Simulation summary

[PET-OMAD-S (machine-learned potential)] Sn2Si5C (Cm), (010) surface, 7.7 Å film: surface formation energy = 1.15 J m⁻²